Calculated properties

added Ga atom in a-Y₂O₃, Fermi level at mid-gap
functional: DD-PBE0 on r2SCAN geometries
remark: not checked against measurements; a learned potential made the glass
ground-state charge state: 3 e